Computed values

crystal & symmetry & functional & G_VRH [GPa] & Young's modulus (Voigt–Reuss–Hill average) [GPa] \\
\hline
Ta₂WMo₂ & Fmmm & PET-OMAD-S (machine-learned potential) & 72.45 & 196.6 \\